PBE0-D3(BJ)/SMD//B3LYP-D4 gives the aqueous cleavage of the Si-O bond of SiH-O at a corner of the cage Si4O6, whose other corners bear H (a cluster model of hydrogen silsesquioxane) by water (helped by H3PO4) (3 further explicit waters, etchant at 1 mol/L, associative path) (remark: this method missed its lab check) a ΔG(IM2) relative to isolated reactants (adduct, T = 25 °C) of 38.3 kJ mol⁻¹.
r²SCAN-D4/SMD//B3LYP-D4 gives H3PO4-assisted hydrolysis of the Si–O bond in the SiO2 cluster model Si(OSiH3)2F-OSiH3 in aqueous solution (3 further explicit waters, etchant at 1 mol/L, associative path) (remark: this method missed its lab check) a ΔG(IM2) relative to isolated reactants (adduct, T = 25 °C) of 44.9 kJ mol⁻¹.